Simulation summary

1. CsKSF6 in #149, in the CsKSeF6 lattice: DFT-r2SCAN median optical transition energy E_med 8.840 eV